Relaxed structures from a DFT study of an ordered monolayer of the silanetriol C10H7F17O3Si (O-H* + R-Si(OH)3 → O-Si(OH)2R* + H2O, R = 1H,1H,2H,2H-perfluorodecyl) on α-quartz SiO2(10-10) with 7.6 vicinal silanols per nm²

They can include metastable forms, forms that only their symmetry keeps from distorting, and reference structures, such as a clean host or a free molecule. Many lattices were held, and may come from another functional. Learned potentials proposed many of the starting structures, and made any amorphous part.

A slab (10 C, 17 F, 9 H, 16 O and 7 Si atoms), relaxed in rev-vdW-DF2 with the first 10 atoms held:
59
Lattice="4.261 -2.3532 0 2.5992 4.7064 0 0 0 42" pbc="T T F"
O 2.27 1.44 1
H 1.326 1.627 1.058
H 5.245 3.174 1.15
O 3.294 -0.99 1.607
Si 2.844 0.477 2.166
O 4.239 1.069 2.729
O 1.736 0.404 3.335
O 2.328 3.493 3.897
Si 5.005 1.331 4.123
Si 1.142 -0.631 4.425
O 4.763 2.843 4.665
O 4.455 0.285 5.248
O 0.926 0.143 5.842
Si 5.01 -0.697 6.415
O 2.206 2.178 6.932
O 3.949 -0.711 7.653
O 4.584 2.268 8.091
Si 2.988 2.468 8.325
Si 3.375 -1.829 8.693
O 2.759 4.001 8.827
H 2.693 0.575 9.646
O 2.447 1.533 9.563
O 3.144 -1.065 10.121
H 3.178 2.313 10.928
O 3.552 3.006 11.529
Si 2.563 -1.378 11.688
H 2.404 3.887 12.03
H 1.997 0.93 12.321
O 5.881 2.064 12.369
C 2.647 0.142 12.741
H 3.677 0.539 12.77
H 1.154 -0.614 14.166
C 2.18 -0.211 14.165
H 2.833 -0.975 14.611
F 1.335 1.982 14.592
C 2.183 1 15.08
F 3.439 1.567 15.146
F 0.407 0.203 16.411
C 1.713 0.619 16.521
F 2.469 -0.447 16.924
F 5.262 0.42 17.223
C 1.785 1.731 17.624
F 3.076 2.165 17.73
F 4.284 -1.512 18.981
C 1.324 1.248 19.05
F 2.099 0.184 19.404
F 5.031 1.1 19.789
C 1.44 2.333 20.183
F 2.757 2.646 20.361
F 3.749 -0.541 21.45
C 5.107 -0.485 21.565
F 1.309 0.621 21.867
F 5.098 1.74 22.44
C 5.451 0.462 22.765
F 2.531 2.777 23.01
F 3.394 0.195 24.002
C 4.734 0.099 24.109
F 0.787 1.198 24.503
F 5.154 0.97 25.058

A slab (10 C, 17 F, 9 H, 16 O and 7 Si atoms), relaxed in rev-vdW-DF2 with the first 10 atoms held:
59
Lattice="4.261 -2.3532 0 2.5992 4.7064 0 0 0 42" pbc="T T F"
O 2.27 1.44 1
H 1.326 1.627 1.058
H 5.245 3.174 1.15
O 3.294 -0.99 1.607
Si 2.844 0.477 2.166
O 4.239 1.069 2.729
O 1.736 0.404 3.335
O 2.328 3.493 3.897
Si 5.005 1.331 4.123
Si 1.142 -0.631 4.425
O 4.764 2.845 4.662
O 4.468 0.286 5.254
O 0.913 0.14 5.841
Si 5.025 -0.698 6.419
O 2.234 2.134 6.933
O 3.974 -0.689 7.67
O 4.645 2.229 7.971
Si 3.065 2.446 8.291
Si 3.401 -1.868 8.641
O 2.844 4.002 8.749
O 2.566 1.614 9.606
H 2.735 0.661 9.792
O 3.078 -1.241 10.122
H 2.264 2.981 10.82
O 6.009 1.138 11.486
Si 6.037 2.787 11.636
H 5.175 -0.442 11.948
O 0.671 0.959 12.041
H 3.812 2.671 12.632
C 4.778 3.093 12.958
H 2.016 -0.539 13.13
H 5.606 1.37 14.06
C 5.248 2.394 14.25
H 3.477 -1.759 14.718
F 3.067 1.553 14.724
C 4.123 2.283 15.261
F 3.626 3.529 15.575
F 5.023 0.324 16.21
C 4.584 1.575 16.574
F 5.639 2.297 17.062
F 2.496 0.655 17.232
C 3.528 1.405 17.718
F 3.073 2.645 18.058
F 4.536 -0.53 18.68
C 4.077 0.71 19.02
F 5.107 1.463 19.503
F 1.988 -0.222 19.701
C 3.019 0.536 20.172
F 2.558 1.774 20.517
F 4.032 -1.394 21.147
C 3.576 -0.149 21.474
F 4.608 0.604 21.955
F 4.091 3.626 22.187
C 2.532 -0.317 22.628
F 2.072 0.917 22.994
F 6.11 2.46 23.696
C 3.07 -0.994 23.934
F 4.066 -0.268 24.486
F 2.047 -1.061 24.82

A slab (10 C, 17 F, 9 H, 16 O and 7 Si atoms), relaxed in rev-vdW-DF2 with the first 10 atoms held:
59
Lattice="4.261 -2.3532 0 2.5992 4.7064 0 0 0 42" pbc="T T F"
O 2.27 1.44 1
H 1.326 1.627 1.058
H 5.245 3.174 1.15
O 3.294 -0.99 1.607
Si 2.844 0.477 2.166
O 4.239 1.069 2.729
O 1.736 0.404 3.335
O 2.328 3.493 3.897
Si 5.005 1.331 4.123
Si 1.142 -0.631 4.425
O 4.764 2.845 4.662
O 4.468 0.286 5.254
O 0.914 0.14 5.841
Si 5.025 -0.698 6.419
O 2.233 2.134 6.933
O 3.973 -0.689 7.67
O 4.644 2.229 7.972
Si 3.065 2.447 8.292
Si 3.401 -1.868 8.641
O 2.845 4.003 8.75
O 2.564 1.615 9.607
H 2.732 0.663 9.794
O 3.079 -1.239 10.122
H 2.262 2.984 10.821
O 6.01 1.141 11.488
Si 6.042 2.791 11.636
H 5.181 -0.441 11.947
O 0.679 0.959 12.035
H 3.815 2.707 12.642
C 4.791 3.108 12.964
H 2.051 -0.522 13.139
H 5.568 1.36 14.061
C 5.255 2.399 14.25
H 3.516 -1.787 14.7
F 3.067 1.62 14.783
C 4.146 2.34 15.283
F 3.683 3.605 15.574
F 5.055 0.402 16.274
C 4.619 1.663 16.608
F 5.679 2.399 17.063
F 2.547 0.742 17.311
C 3.575 1.516 17.765
F 3.11 2.761 18.077
F 4.573 -0.394 18.789
C 4.145 0.869 19.082
F 5.199 1.624 19.502
F 2.011 0.102 19.841
C 3.12 0.772 20.269
F 2.78 2.042 20.633
F 3.795 -1.296 21.223
C 3.661 0.024 21.54
F 4.877 0.54 21.88
F 1.476 -0.233 22.481
C 2.751 0.131 22.808
F 2.759 1.422 23.248
F 5.676 2.629 23.722
C 3.173 -0.765 24.02
F 4.436 -0.489 24.412
F 2.333 -0.497 25.048

A slab (4 H, 14 O and 6 Si atoms), relaxed in rev-vdW-DF2 with the first 10 atoms held:
24
Lattice="4.261 -2.3532 0 2.5992 4.7064 0 0 0 42" pbc="T T F"
O 2.27 1.44 1
H 1.326 1.627 1.058
H 5.245 3.174 1.15
O 3.294 -0.99 1.607
Si 2.844 0.477 2.166
O 4.239 1.069 2.729
O 1.736 0.404 3.335
O 2.328 3.493 3.897
Si 5.005 1.331 4.123
Si 1.142 -0.631 4.425
O 4.764 2.844 4.662
O 4.45 0.285 5.241
O 0.924 0.145 5.836
Si 4.955 -0.706 6.425
O 2.101 2.178 7.039
O 3.798 -0.757 7.574
O 4.472 2.194 8.171
Si 2.881 2.454 8.444
Si 5.878 2.855 8.653
O 2.704 4.027 8.862
O 2.313 1.604 9.702
H 2.56 0.655 9.833
O 3.082 -0.991 10.053
H 2.742 -1.465 10.83

A slab (20 C, 34 F, 22 H, 46 O and 20 Si atoms), relaxed in rev-vdW-DF2 with the first 30 atoms held:
142
Lattice="12.7828 -7.0596 0 2.5992 4.7064 0 0 0 42" pbc="T T F"
O 10.792 -3.266 1
O 6.531 -0.913 1
O 2.27 1.44 1
H 9.848 -3.079 1.058
H 13.767 -1.532 1.15
H 5.587 -0.726 1.058
H 9.506 0.821 1.15
H 1.326 1.627 1.058
H 5.245 3.174 1.15
O 11.816 -5.697 1.607
O 7.555 -3.343 1.607
O 3.294 -0.99 1.607
Si 11.366 -4.23 2.166
Si 7.105 -1.877 2.166
Si 2.844 0.477 2.166
O 12.761 -3.637 2.729
O 8.5 -1.284 2.729
O 4.239 1.069 2.729
O 10.258 -4.302 3.335
O 5.997 -1.949 3.335
O 1.736 0.404 3.335
O 10.85 -1.213 3.897
O 6.589 1.14 3.897
O 2.328 3.493 3.897
Si 13.527 -3.376 4.123
Si 9.266 -1.023 4.123
Si 5.005 1.331 4.123
Si 9.664 -5.337 4.425
Si 5.403 -2.984 4.425
Si 1.142 -0.631 4.425
O 13.283 -1.862 4.668
O 9.026 0.491 4.661
O 4.764 2.843 4.659
O 12.957 -4.427 5.221
O 4.448 0.286 5.249
O 8.733 -2.057 5.257
O 9.412 -4.566 5.836
O 5.183 -2.214 5.837
O 0.954 0.154 5.834
Si 13.477 -5.404 6.413
Si 9.151 -3.079 6.443
Si 4.9 -0.726 6.439
O 2.083 2.236 7.029
O 6.291 -0.193 7.101
O 10.519 -2.628 7.194
O 12.302 -5.475 7.53
O 7.919 -3.088 7.513
O 3.722 -0.827 7.558
O 12.97 -2.496 8.119
O 8.683 -0.175 8.216
O 4.383 2.192 8.28
Si 11.417 -2.188 8.458
Si 7.096 0.103 8.478
Si 2.79 2.488 8.484
Si 10.084 0.533 8.639
Si 14.361 -1.804 8.661
Si 5.801 2.854 8.72
O 11.245 -0.593 8.755
O 6.897 1.661 8.92
O 2.636 4.056 8.929
H 2.227 0.648 9.714
O 2.076 1.618 9.656
O 10.965 -2.975 9.839
O 6.563 -0.774 9.751
H 11.228 -4.744 9.895
H 6.848 -1.716 9.906
O 11.464 -5.692 10.041
O 7.339 -3.342 10.055
O 3.017 -1.013 10.098
H 7.385 -3.875 10.877
H 5.548 0.178 10.868
H 13.101 -4.058 11.414
O 4.793 0.498 11.42
Si 11.132 -2.611 11.463
Si 3.644 -0.664 11.606
H 7.426 1.903 11.591
H 13.508 -2.368 11.711
O 10.851 -1.019 11.745
H 11.6 -0.387 11.882
C 12.816 -3.174 12.012
O 9.893 -3.473 12.169
C 4.358 -2.198 12.387
O 2.445 -0.092 12.549
H 2.245 0.861 12.511
H 6.135 1.903 12.799
H 9.436 -3.036 12.912
F 2.381 2.783 12.894
F 9.154 0.813 13.008
H 6.201 -1.218 13.067
C 12.991 -3.488 13.507
C 5.394 -1.855 13.467
H 12.53 -4.453 13.765
C 14.475 -3.531 13.841
F 14.997 -2.254 13.794
C 6.027 -3.11 14.029
H 12.545 -2.72 14.163
F 8.178 -2.139 14.337
H 4.937 -1.305 14.307
F 11.032 -0.117 14.663
F 7.689 0.815 14.673
F 4.008 1.691 14.698
C 7.19 -2.83 15.029
C 2.02 2.918 15.238
F 1.348 1.731 15.337
F 4.222 3.807 15.351
C 3.535 2.652 15.553
C 7.891 -4.074 15.677
F 10.112 -3.251 15.956
F 6.708 -2.015 16.007
F 14.307 -3.285 16.189
F 9.563 -0.122 16.33
C 9.051 -3.729 16.682
F 12.229 -1.345 16.7
F 5.519 0.506 16.661
F 6.155 2.634 16.68
C 3.823 2.151 17.013
F 11.887 -4.791 17.274
F 3.032 1.071 17.276
C 5.317 1.72 17.253
C 9.526 -4.968 17.526
F 8.641 -2.762 17.547
F 3.519 3.152 17.894
C 10.914 -4.752 18.231
F 7.983 1.277 18.17
F 11.178 -0.518 18.472
F 10.919 -3.518 18.82
F 13.711 -2.356 18.769
F 6.815 -0.507 18.803
C 5.693 1.602 18.774
C 7.025 0.82 19.032
F 0.854 1.195 18.986
C 11.248 -5.822 19.324
F 5.826 2.86 19.29
F 4.685 0.957 19.433
C 12.686 -5.733 19.933
F 10.371 -5.697 20.361
C 7.602 0.961 20.479
F 12.858 -4.554 20.571
F 8.638 0.102 20.614
F 5.454 -2.493 20.705
F 12.826 -6.736 20.828
F 6.659 0.658 21.399

A slab (20 C, 34 F, 22 H, 46 O and 20 Si atoms), relaxed in rev-vdW-DF2 with the first 30 atoms held:
142
Lattice="-5.9227 9.4128 0 -6.8601 -2.3532 0 0 0 42" pbc="T T F"
O -4.59 -0.913 1
O -8.851 1.44 1
O -6.252 6.147 1
H -5.534 -0.726 1.058
H -1.615 0.821 1.15
H -5.876 3.174 1.15
H -2.935 3.98 1.058
H -10.137 5.527 1.15
H -7.196 6.333 1.058
O -0.967 1.363 1.607
O -5.228 3.716 1.607
O -9.489 6.069 1.607
Si -8.277 0.477 2.166
Si -5.678 5.183 2.166
Si -9.939 7.536 2.166
O -6.882 1.069 2.729
O -4.283 5.776 2.729
O -8.544 8.129 2.729
O -2.525 2.757 3.335
O -6.786 5.111 3.335
O -11.047 7.464 3.335
O -4.532 1.14 3.897
O -8.793 3.493 3.897
O -6.193 8.199 3.897
Si -6.116 1.331 4.123
Si -10.377 3.684 4.123
Si -7.778 8.39 4.123
Si -3.119 1.723 4.425
Si -7.38 4.076 4.425
Si -11.641 6.429 4.425
O -2.096 0.491 4.664
O -6.361 2.841 4.664
O -10.617 5.197 4.664
O -4.105 4.988 5.216
O -8.335 7.35 5.247
O -6.641 0.283 5.256
O -3.341 2.502 5.837
O -7.596 4.853 5.835
O -11.852 7.198 5.841
Si -6.129 -0.712 6.433
Si -3.604 4.008 6.41
Si -7.926 6.327 6.44
O -9.06 2.224 6.999
O -4.705 -0.21 7.051
O -6.585 6.858 7.197
O -4.77 3.963 7.542
O -9.173 6.232 7.483
O -7.25 -0.747 7.61
O -6.7 2.236 8.137
O -2.344 -0.064 8.203
O -11.035 4.46 8.261
Si -3.933 0.178 8.425
Si -8.288 2.507 8.407
Si -5.736 7.165 8.536
Si -0.937 0.563 8.731
Si -5.303 2.905 8.659
Si -9.632 5.204 8.671
O -4.191 1.728 8.839
O -8.486 4.067 8.862
O -5.803 8.754 8.927
O -8.902 1.637 9.637
O -4.39 -0.74 9.723
H -1.92 3.015 9.66
O -6.335 6.298 9.813
H -10.268 6.88 10.014
O -1.146 1.41 10.109
O -5.521 3.597 10.121
H -5.823 4.535 10.08
O -9.799 6.01 10.079
H -4.958 -0.21 10.363
H -8.742 8.105 10.703
O -6.116 0.639 11.199
H -6.283 1.601 11.188
O -7.889 8.101 11.19
Si -6.937 6.776 11.301
Si -7.248 -0.531 11.545
H -8.18 4.646 11.491
O -6.27 -1.708 12.071
H -2.382 3.11 12.112
H -12.406 6.736 12.125
C -7.671 5.316 12.199
O -5.693 7.419 12.188
H -4.906 6.893 12.423
H -2.947 0.616 12.562
C -1.719 2.438 12.686
H -6.851 4.743 12.67
H -9.483 6.387 12.821
F -10.03 3.848 13.206
C -2.525 1.295 13.321
F -4.64 2.387 13.306
C -8.658 5.813 13.273
H -8.111 0.696 13.476
H -1.882 0.688 13.978
H -8.158 6.475 14.002
C -3.686 1.826 14.14
C -9.262 4.666 14.055
F -4.914 -0.217 14.181
F -8.283 3.862 14.582
F -11.141 5.971 14.667
C -4.37 0.728 15.013
F -3.275 2.828 14.996
F -5.106 5.866 15.143
C -10.21 5.12 15.207
F -6.374 1.994 15.301
F -7.258 -0.384 15.837
F -3.387 0.128 15.761
C -5.485 1.22 15.991
C -4.109 6.333 15.966
F -9.465 5.821 16.118
F -10.112 2.961 16.239
C -6.292 0.068 16.696
F -5.455 -0.966 16.99
F -4.901 1.979 16.962
F -7.018 6.152 17.06
F -5.246 8.066 17.168
C -4.751 6.804 17.322
F -5.55 4.576 17.608
F -7.492 1.797 17.829
F -2.391 2.253 17.801
C -5.91 5.876 17.81
C -6.975 0.548 18.026
F -0.928 0.668 18.318
F -10.637 4.471 18.277
C -1.272 1.973 18.527
F -6.018 0.605 18.998
F -7.914 4.35 19.028
F -8.622 6.45 19.248
C -6.272 6.06 19.327
F -6.211 7.386 19.647
C -7.706 5.535 19.675
F -3.21 0.388 19.997
C -1.597 2.16 20.049
F -3.979 2.455 20.012
F -5.355 5.384 20.078
F -8.4 1.136 20.366
C -3.008 1.639 20.472
F -7.526 -0.866 20.782
C -7.961 5.285 21.196
F -9.278 5.045 21.382
F -7.264 4.217 21.637
F -3.079 1.607 21.822
F -7.608 6.374 21.918

A slab (20 C, 34 F, 22 H, 46 O and 20 Si atoms), relaxed in rev-vdW-DF2 with the first 30 atoms held:
142
Lattice="12.7828 -7.0596 0 2.5992 4.7064 0 0 0 42" pbc="T T F"
O 10.792 -3.266 1
O 6.531 -0.913 1
O 2.27 1.44 1
H 9.848 -3.079 1.058
H 13.767 -1.532 1.15
H 5.587 -0.726 1.058
H 9.506 0.821 1.15
H 1.326 1.627 1.058
H 5.245 3.174 1.15
O 11.816 -5.697 1.607
O 7.555 -3.343 1.607
O 3.294 -0.99 1.607
Si 11.366 -4.23 2.166
Si 7.105 -1.877 2.166
Si 2.844 0.477 2.166
O 12.761 -3.637 2.729
O 8.5 -1.284 2.729
O 4.239 1.069 2.729
O 10.258 -4.302 3.335
O 5.997 -1.949 3.335
O 1.736 0.404 3.335
O 10.85 -1.213 3.897
O 6.589 1.14 3.897
O 2.328 3.493 3.897
Si 13.527 -3.376 4.123
Si 9.266 -1.023 4.123
Si 5.005 1.331 4.123
Si 9.664 -5.337 4.425
Si 5.403 -2.984 4.425
Si 1.142 -0.631 4.425
O 13.283 -1.862 4.665
O 9.026 0.49 4.663
O 4.764 2.842 4.664
O 12.965 -4.418 5.241
O 8.736 -2.066 5.249
O 4.426 0.278 5.228
O 9.432 -4.566 5.842
O 5.187 -2.215 5.838
O 0.947 0.156 5.835
Si 13.468 -5.409 6.434
Si 9.202 -3.068 6.431
Si 4.908 -0.718 6.418
O 6.318 -0.155 7.011
O 10.588 -2.587 7.132
O 2.076 2.222 7.061
O 8.005 -3.069 7.539
O 12.292 -5.494 7.557
O 3.761 -0.809 7.565
O 8.705 -0.132 8.128
O 12.98 -2.512 8.226
O 4.412 2.215 8.264
Si 7.113 0.11 8.398
Si 11.417 -2.191 8.463
Si 2.817 2.485 8.497
Si 10.096 0.538 8.616
Si 14.385 -1.809 8.726
Si 5.836 2.859 8.715
O 11.243 -0.599 8.796
O 6.919 1.652 8.89
O 2.666 4.049 8.95
O 6.549 -0.804 9.628
H 2.272 0.637 9.724
O 2.138 1.61 9.688
O 10.843 -2.989 9.795
H 6.858 -1.727 9.818
H 11.297 -4.78 10.041
O 11.545 -5.728 10.131
O 7.253 -3.434 10.079
O 3.082 -1.025 10.104
H 8.034 -3.455 10.709
H 5.637 0.202 10.79
H 9.389 -0.309 11.043
O 9.221 -1.263 11.186
Si 10.326 -2.459 11.288
O 4.892 0.532 11.349
Si 3.757 -0.636 11.583
H 7.575 1.944 11.625
O 9.364 -3.747 11.747
H 13.449 -3.3 11.808
H 12.225 -1.218 12.123
C 4.506 -2.136 12.403
H 2.31 0.887 12.394
C 11.714 -2.133 12.461
O 2.569 -0.042 12.528
H 9.005 -3.72 12.656
C 12.755 -3.246 12.662
H 12.296 -4.241 12.789
H 6.297 1.969 12.85
H 6.357 -1.123 13.011
F 9.369 0.943 13.137
F 2.627 2.874 13.123
H 11.228 -1.89 13.424
C 5.551 -1.729 13.457
C 13.549 -2.954 13.924
F 14.17 -1.718 13.853
C 6.188 -2.938 14.106
C 1.849 3.042 14.245
H 5.096 -1.126 14.261
F 8.288 -1.878 14.435
F 1.185 1.871 14.483
F 8.681 -4.499 14.815
F 7.846 1 14.753
F 12.689 -2.911 15.004
F 1.212 -0.575 15.041
C 7.319 -2.583 15.124
F 3.891 1.245 15.071
C 2.799 3.33 15.462
C 8.051 -3.783 15.814
F 6.777 -1.769 16.072
C 3.446 2.045 16.088
F 10.208 -2.852 16.198
F 5.738 2.698 16.261
F 14.878 -3.085 16.441
F 9.737 0.116 16.418
F 2.504 1.373 16.809
C 9.15 -3.393 16.871
F 12.4 -0.988 16.893
C 4.66 2.365 17.034
F 5.042 0.013 17.225
F 12.011 -4.367 17.533
F 7.43 1.168 17.631
C 9.647 -4.622 17.72
F 8.65 -2.461 17.73
F 4.339 3.427 17.827
C 5.064 1.162 17.963
C 11.011 -4.377 18.46
F 11.284 -0.204 18.645
C 6.485 1.313 18.602
F 13.823 -1.993 18.962
F 4.147 1.058 18.968
F 10.961 -3.158 19.076
F 3.989 -2.144 19.147
F 0.953 1.475 19.216
F 6.673 -0.983 19.275
C 11.348 -5.466 19.535
C 6.83 0.282 19.726
C 12.784 -5.38 20.149
F 8.123 0.457 20.083
F 10.467 -5.361 20.571
F 12.984 -4.175 20.728
F 6.055 0.462 20.815
F 12.896 -6.34 21.095
